Simulation summary

We ran HSE on the complex formed by Y substituting for Hf and Mg substituting for Hf in Hf1 O4 Zr1 (space group Pc) (an ordered alloy) (remark: Mg_Hf–Y_Hf can rearrange into a lower defect; the host may rearrange around Mg_Hf(0)) and found that its binding energy (positive if they attract) (Mg_Hf(0) + Y_Hf(-1) → Mg_Hf–Y_Hf(-1)) is 0.91 eV.